Computed values

When Pb3HgTe4 (space group P1, triclinic) (P1 ordering, 46% unlike pairs) is calculated with DFT (r2SCAN), the energy relative to the C2/m ordering is -3.137 meV/atom.

We ran hybrid DFT (HSE06) on WSn2S4Se2 (space group P1, triclinic) (ordered Cm structure) (remark: doubtful: it includes the strain energy of another functional's geometry) and found that its energy relative to the C2/m ordering is -29.89 meV/atom.

We ran hybrid DFT (HSE06) on GaNbO4 (space group P1, triclinic) (P1 ordering, 59% unlike pairs) (remark: doubtful: it includes the strain energy of another functional's geometry) and found that its energy relative to the C2/m ordering is 86.10 meV/atom.

When TaNbCN (space group C2, monoclinic) is calculated with MS-PBEl (remark: doubtful: it includes the strain energy of another functional's geometry), the energy relative to the C2/m ordering is -0.130 meV/atom.

When Li2TaO3 (space group C2/m, monoclinic) (ordered Immm structure) is calculated with DFT (LDA) (remark: doubtful: it includes the strain energy of another functional's geometry), the energy relative to the C2/m ordering is -29.69 meV/atom.

When ZrICl (space group P1, triclinic) (ordered Cm structure) is calculated with DFT (LDA) (remark: doubtful: it includes the strain energy of another functional's geometry), the energy relative to the C2/m ordering is 19.49 meV/atom.

We ran PET-OMAD-S (machine-learned potential) on PtNb2S6 (space group P1, triclinic) (remark: doubtful: it includes the strain energy of another functional's geometry) and found that its energy relative to the C2/m ordering is -12.35 meV/atom.

We ran MACE-MPA-0 (machine-learned potential) on Ag2Sb2MnSe6 (space group C2, monoclinic) (C2 ordering, 67% unlike pairs) and found that its energy relative to the C2/m ordering is 2.041 meV/atom.

We ran DFT (PBEsol) on Sc2GeSe4 (space group P-1, triclinic) and found that its energy relative to the C2/m ordering is 7.847 meV/atom.

When CdClI (space group P-1, triclinic) (Cm ordering, 58% unlike pairs) is calculated with MACE-MPA-0+D3(BJ) (machine-learned potential), the energy relative to the C2/m ordering is 13.42 meV/atom.

We ran hybrid DFT (HSE06) on ordered PbS0.5Te0.5 (space group C2/m, monoclinic) and found that its energy relative to the C2/m ordering is -15.81 meV/atom.

We ran r²SCAN+D3(BJ) on ordered Sn0.25Ge0.75P (space group R-3m, rhombohedral) and found that its energy relative to the C2/m ordering is 5.903 meV/atom.